Calculated properties

With a mean-field microkinetic model on optB88-vdW//rev-vdW-DF2 (worse than guessing on published processes), we obtain for thermal ALD of Ir on Ir(111) using Ir(hfac)(CO)2 followed by O3 (doses: 10 Pa for 2 s then 100 Pa for 10 s, with 5 s purges, hfac: hexafluoroacetylacetonate) (remark: this model missed its lab check; the model has no sink for the precursor's carbon, so any that stays limits growth; saturation is unsure, as dense layers rebuild the surface; self-limited growth; the outcome rests on a by-product's vapour pressure, which is very unsure; the cycles swing, perhaps falsely, and their mean is taken) a net Ir loading per cycle at T = 400 °C of 1.6 atoms/nm².